Within DFT-PBE, a (001) slab of gamma-TaNO (thickness t = 19.2 Å) is found to have an ionization potential of 5.92 eV.
Within PBEsol+D3(BJ), a two-dimensional (2D) nanosheet of Sn2GeSe6 (space group C2/m, #12) (layer count 2) is found to have an ionization potential of 5.77 eV.
A (100) slab of Ge4Si (space group C2/m, #12) (11.4 Å thick hydrogen-passivated film) was studied in DFT-PBE (remark: doubtful: the cell's symmetry or starting geometry may have kept it from a lower structure), where its ionization potential equals 4.52 eV.
Within DFT-PBE, a two-dimensional (2D) nanosheet of Sn3Ge2S7Se3 (remark: doubtful) is found to have an ionization potential of 6.01 eV.
A (0001) slab of quartz-type GeO2 (thickness t = 7.7 Å) was studied in optB88-vdW, where its ionization potential equals 8.51 eV.
Within DFT-HSE06, a (11-20) slab of Al2PAs (space group R3m, #160) (thickness t = 7.9 Å) is found to have an ionization potential of 6.02 eV.
Within DFT-PBEsol, a (010) slab of WPSb (space group Cmc21, #36) (thickness t = 6.0 Å) is found to have an ionization potential of 4.80 eV.
Within DFT-PBE, a sheet of ScBiSb2Te6 (remark: doubtful) is found to have an ionization potential of 4.73 eV.
A (0001) film of Al2O3 (about 13 Å thick) was studied in DFT (LDA), where its ionization potential equals 6.89 eV.
Within optB88-vdW, the (010) surface of Cu2CdSnO4 (space group C2/m) (8.1 Å film) is found to have an ionization potential of 4.89 eV.
Within PBE+D3(BJ), a two-dimensional (2D) nanosheet of BiSbSTe2 (space group R3m, #160) (layer count 2) (remark: doubtful) is found to have an ionization potential of 4.88 eV.
Within HSE06@PBE, a two-dimensional (2D) nanosheet of CdI2-type HfS2 (layer count 3) is found to have an ionization potential of 6.86 eV.
A two-dimensional (2D) nanosheet of PtPdSe2Te2 was studied in DFT-PBE (remark: doubtful), where its ionization potential equals 5.05 eV.
A two-dimensional (2D) nanosheet of alpha-SnO (space group P4/nmm, #129) (layer number N = 1) was studied in DFT (LDA), where its ionization potential equals 5.49 eV. Measurements on SnO (P4/nmm) find an ionisation energy of 4.65 eV (film, p-type, measured in air, photoelectron spectroscopy in air).
Within DFT-HSE06, the (11-20) surface of Cu2InScO4 (space group P-3m1) (4.9 Å film) is found to have an ionization potential of 4.88 eV.
A (11-20) slab of wurtzite BN (thickness t = 5.1 Å) was studied in DFT-PBE, where its ionization potential equals 6.45 eV.
A neutral S vacancy in a sheet of MoSSe (36-atom cell) was studied in DFT-PBE (remark: doubtful), where its ionization potential equals 5.04 eV.
A (11-20) slab of wurtzite BP (thickness t = 4.7 Å) was studied in DFT (LDA), where its ionization potential equals 5.88 eV.
A (010) slab of MgCd2S3 (space group Imm2, #44) (thickness t = 6.1 Å) was studied in HSE06@PBE, where its ionization potential equals 6.79 eV.
A sheet of Bi4Sb4Se7STe4 was studied in DFT-r2SCAN (remark: doubtful), where its ionization potential equals 5.85 eV.
Within DFT-PBE, a (11-20) slab of In3Al2As2Sb3 (space group R3m, #160) (thickness t = 6.7 Å) is found to have an ionization potential of 4.90 eV.
A (10-10) slab of MgZnSe2 (space group P63mc, #186) (thickness t = 10.6 Å) was studied in DFT-HSE06, where its ionization potential equals 6.68 eV.
A (001) slab of BaSeS3 (space group P21/m, #11) (thickness t = 13.6 Å) was studied in HSE06@PBE, where its ionization potential equals 5.53 eV.
Within optB88-vdW, a two-dimensional (2D) nanosheet of In2SeS (space group R3m, #160) (layer count 2) (remark: doubtful) is found to have an ionization potential of 6.38 eV.
A (100) slab of Ag2Se (space group Cmcm, #63) (thickness t = 4.5 Å) was studied in LAK, where its ionization potential equals 5.60 eV.
Within DFT-PBE, V_Zr^{0} in a sheet of ZrS2 (36-atom supercell) is found to have an ionization potential of 6.35 eV.
Within DFT (LDA), a two-dimensional (2D) nanosheet of HfZrS2Se2 (space group C2/m, #12) (layer number N = 1) is found to have an ionization potential of 5.91 eV.
A (110) slab of GeSiO4 (space group I41md, #109) (thickness t = 4.3 Å) was studied in PBE0, where its ionization potential equals 10.34 eV.
Within DFT-r2SCAN, a (100) slab of YSc2InN4 (space group I4/mmm, #139) (thickness t = 4.6 Å) is found to have an ionization potential of 3.58 eV.
Within HSE06@PBE, a (100) slab of SiGe (space group Imm2, #44) (5.9 Å thick hydrogen-passivated film) is found to have an ionization potential of 5.11 eV.
A two-dimensional (2D) nanosheet of InBr3 was studied in DFT-PBE, where its ionization potential equals 7.36 eV.
A (11-20) slab of YAlO3 (space group R-3c, #167) (thickness t = 10.5 Å) was studied in DFT-r2SCAN, where its ionization potential equals 6.80 eV.